Calculated properties

Compound; Case; Method; Remark; Lower limit of log_10[R_uptake(Mo(110))/R_uptake(AlN)] at 250 °C; Lower limit of log_10[R_uptake(Mo(110))/R_uptake(AlN)] at 400 °C; Lower limit of log_10[R_uptake(Mo(110))/R_uptake(AlN)] at 550 °C; Upper end of the range of log10(rate on Mo(110) / rate on AlN) for uptake at 250 °C; Upper end of the range of log10(rate on Mo(110) / rate on AlN) for uptake at 400 °C; Upper end of the range of log10(rate on Mo(110) / rate on AlN) for uptake at 550 °C
clean Mo(110) versus NH2-terminated AlN(0001) with one quarter of the top Al atoms carrying NH3 instead; "initial uptake of MoO2Cl2 after the inhibitor acetylacetone (enol) (100 Pa; a full layer wherever it stays), precursor at 10 Pa"; transition-state theory on r²SCAN+rVV10 (no better than guessing on published processes); "this method missed its lab check on sticking probabilities; first steps on ideal surfaces, not a film's selectivity; the limits are for a further step that takes 1 s or no time; this approach missed its lab check on selectivity; uptake on AlN is rough; uptake on Mo(110) is rough"; 0.6; 0.4; -1.7; 3.9; 2.9; 2.9